Simulation summary

Formula  Case  Theory  Remark  Absolute IR intensity A per cell (E-field perpendicular to the surface) [km/mol]
OH-terminated α-cristobalite SiO2(101) with 4.9 single Si-OH groups per nm²  band of the bend of OH bonded to Si (the highest in wavenumber of 3 such; one mode per cell) at the reacting site after the step Hf-O-H* + ZnEt2 → Hf-O-ZnEt* + C2H6 (earlier: HfCl4 binds at O-H and loses Cl as HCl, then H2O replaces the grafted group's Cl with OH, releasing HCl (three times)), supercell cross-section 1.6 nm²  r²SCAN+rVV10  not checked against measurements; the product may have lower forms  42